Computed values

WAl4 (I4/m, no. 87) was studied in r2SCAN+SOC, where its volume equals 15.1 Å³/atom.
LiBrF6 (R-3m, no. 166) was studied in PET-MAD-S 1.6 (machine-learned potential), where its volume equals 16.2 Å³/atom.